First-principles data

r2SCAN meta-GGA predicts that RbMnCoAs2 in I-4m2 has an average surface energy of the equilibrium crystal shape of 0.51 J/m2, an equilibrium morphology flatness of 1.91, an elongation ratio of the Wulff shape of 1, an equilibrium crystal shape (ECS) sphericity Ψ of 0.86 and an energy of formation of a 5 nm nanocrystal of -0.369 eV atom⁻¹.
r2SCAN meta-GGA predicts that ScZr2TlB5 in P-3m1, #164 has an average surface energy of the equilibrium crystal shape of 0.81 J/m2, a percentage of total facet area from the dominant form in the equilibrium morphology of 76 % and an elongation ratio of the Wulff shape of 1.
r2SCAN+rVV10 predicts that Cs2NaTaTe4 in C2/c, #15 has an average surface energy of the equilibrium crystal shape of 0.19 J/m2, a percentage of total facet area from the dominant form in the equilibrium morphology of 27 %, an equilibrium morphology flatness of 1.13, an elongation ratio of the Wulff shape of 1.56, an equilibrium crystal shape (ECS) sphericity Ψ of 0.88 and an energy of formation of a 5 nm nanocrystal of -0.867 eV atom⁻¹.
r2SCAN meta-GGA predicts that beta-ThCl4 (face: (0 0 1)) has an average surface energy of the equilibrium crystal shape of 0.12 J/m2, an equilibrium morphology flatness of 1.62, an elongation ratio of the Wulff shape of 1, an equilibrium crystal shape (ECS) sphericity Ψ of 0.82, an energy of formation of a 5 nm nanocrystal of -2.473 eV atom⁻¹ and an A({001})/A_total from the Wulff construction of 0.0 %.
r2SCAN+rVV10 predicts that CsHfZrTi4GaSi9Te2 in Pmmm has an average surface energy of the equilibrium crystal shape of 0.58 J/m2, a percentage of total facet area from the dominant form in the equilibrium morphology of 74 %, an equilibrium morphology flatness of 5.36, an elongation ratio of the Wulff shape of 1, an equilibrium crystal shape (ECS) sphericity Ψ of 0.59 and an energy of formation of a 5 nm nanocrystal of -0.559 eV atom⁻¹.
r2SCAN meta-GGA predicts that post-perovskite CaRhO3 has an average surface energy of the equilibrium crystal shape of 1.30 J/m2, a percentage of total facet area from the dominant form in the equilibrium morphology of 44 %, an equilibrium morphology flatness of 1.12, an elongation ratio of the Wulff shape of 1.12, an equilibrium crystal shape (ECS) sphericity Ψ of 0.88 and an energy of formation of a 5 nm nanocrystal of -1.796 eV atom⁻¹.
r2SCAN meta-GGA gives BaB4N5H in Pnma, #62 an average surface energy of the equilibrium crystal shape of 0.66 J/m2, a percentage of total facet area from the dominant form in the equilibrium morphology of 49 %, an equilibrium morphology flatness of 1.28, an elongation ratio of the Wulff shape of 3.75, an equilibrium crystal shape (ECS) sphericity Ψ of 0.71 and an energy of formation of a 5 nm nanocrystal of -1.109 eV atom⁻¹.
r2SCAN meta-GGA predicts that V2W3Hg in P4/nmm, #129 has an average surface energy of the equilibrium crystal shape of 1.23 J/m2, a percentage of total facet area from the dominant form in the equilibrium morphology of 68 %, an equilibrium morphology flatness of 4.21, an elongation ratio of the Wulff shape of 1, an equilibrium crystal shape (ECS) sphericity Ψ of 0.66 and an energy of formation of a 5 nm nanocrystal of 0.253 eV atom⁻¹.